TlY(BO3)2 [R-3]
functional: HSE06
calculated least direct gap: 4.61 eV
calculated band gap with spin-orbit coupling: 3.94 eV
calculated least direct gap with spin-orbit coupling: 4.61 eV